DFT results

When an O atom (neighbours Ga at 1.86 Å (which has 4 O), Ga at 1.92 Å (5 O), In at 2.09 Å (4 O); 2.96 Å from the defect) at an O vacancy holding one H (charge +1; as H on metal; the missing O was bonded to 2 In and 2 Zn; nearest metals Zn at 1.7 Å, In at 2.3 Å, Zn at 2.4 Å, In at 2.8 Å and Zn at 4.3 Å) in underdense amorphous InGaZnO<sub>4</sub> of density 5.24 g/cm³ is calculated with r²SCAN (remark: not checked against measurements; a learned potential made the glass; includes a lasting rearrangement of the glass; without the cell's charged background, about 0.2 eV higher per unit of positive charge; with the core hole its sign may differ), the initial-state O 1s binding energy relative to the average for oxygen in the defect-free film is -0.39 eV and the initial-state contribution to the O 1s binding energy shift, referenced to the same atom with no defect present is -1.51 eV.